Calculated properties

r²SCAN+D3(BJ) gives the ZrCu2Te3(001) surface (space group C2/m) (21.4 Å thick) an E_vac − EF of 4.22 eV.
TASK gives the Zr3As2(001) surface (space group Pnma) (10.1 Å thick) an E_vac − EF of 3.55 eV.